We ran DFT-LDA on 3C-silicon carbide in No. 216 and found that its energy relative to the P3m1 structure is -804.2 meV/atom.